Computed values

compound & system & theory & remark & ¹¹⁵In quadrupolar coupling constant C_Q [MHz] & asymmetry parameter of the nuclear quadrupole interaction \\
\hline
low-density non-crystalline InGaZnO$_{4}$ (mass density 5.53 g/cm³) & In atom (neighbours O at 2.02, 2.10, 2.18 and 2.23 Å; H at 1.88 Å; nearest metal In at 3.24 Å; 1.88 Å from the defect) at an O vacancy holding two H (charge 0; as two H on metals; the missing O was bonded to 4 In; nearest metals In at 2.1 Å, In at 2.3 Å, In at 2.3 Å, In at 2.5 Å and Zn at 3.5 Å) & LAK on r2SCAN geometries & such values missed their lab check, which had only other elements; a learned potential made the glass; the structure isn't a minimum in HSE06 & -290 & 0.24 \\